DFT results

NiMn (Pmmn) by AM05 => average DOS within approximately ±0.4 eV of the Fermi level 1.458 states/eV per atom
Pt₂TaSe₅Te (Cm, monoclinic) by r²SCAN+D3(BJ)-ATM => average DOS within approximately ±0.4 eV of the Fermi level 0.270 states/eV per atom
WAlSe2S2 (Cmmm) by optB88-vdW => average DOS within approximately ±0.4 eV of the Fermi level 0.582 states/eV per atom
AlV₃NbTa (R3m, rhombohedral) by BEEF-vdW => average DOS within approximately ±0.4 eV of the Fermi level 1.130 states/eV per atom, enthalpy of mixing ΔH_mix from the R3̄m end members Nb₂V₃Al and Ta₂V₃Al 0.505 meV per atom
Hf₂Br₅Cl (Amm2, orthorhombic) by DFT (LDA) => average DOS within approximately ±0.4 eV of the Fermi level 0.519 states/eV per atom
In₃AlZn₂Ti₆ (I4mm, tetragonal) by hybrid DFT (HSE06) => average DOS within approximately ±0.4 eV of the Fermi level 0.612 states/eV per atom
Hf2SnPtSe8 (P2/m) by vdW-DF-cx => average DOS within approximately ±0.4 eV of the Fermi level 0.273 states/eV per atom
Au₃Pd₃Nb₂Mg₄ (I4/mmm, tetragonal) by DFT (PBEsol) => average DOS within approximately ±0.4 eV of the Fermi level 0.502 states/eV per atom, modulus of rigidity (Hill average) 49.63 GPa, E_Hill 131.6 GPa, frequency of the highest optical mode at Γ in the computed cell 329.1 cm^-1, Poisson's ratio from the Hill-averaged bulk and shear moduli 0.326, longitudinal acoustic velocity (polycrystalline average) 4.353 km/s